* Ba2LuCrO6 (Fm-3m): r²SCAN+U calculated E_g 0.5 eV